DFT (LDA) run on Ti₈Al₄CN₃ (space group P2/m), +3% biaxial strain in the (001) plane finished: theoretical band gap = 0.00 eV